{"formula": "NH3 adsorbed on the ZrAl3(110) surface, D0₂₃ structure, Al-terminated", "xc": "rev-vdW-DF2", "shortest bond from adsorbate N to surface Al [Å]": 2.09, "N-H bond length within the adsorbate [Å]": 1.03}